DFT results

Task: estimate the r²SCAN result for LaVN2 (#123).
Answer: cell volume per atom 14 A^3/atom